{"compound": "B- and P-doped silica glass with B:P:Si = 3:2:14 (simulated as Si28B6P4O75)", "system": "reaction B-O + CH3OH → B-OCH3 + H-O of one molecule with one B-O bond, single site picked for low TS energy, d(B–O) = 1.38 Å, attacked B coordination 3 O, leaving O coordination 1 B + 1 Si, ∠B–O–Si = 127°", "method": "PBE0-D3(BJ) on r²SCAN+rVV10 geometries", "remark": "the same calculation in r2SCAN+rVV10 missed its lab check on reaction energies; the glass is a bond-switching model", "overall reaction energy from the free gas molecule and guest-free glass to the product (negative if downhill) [eV]": -0.57}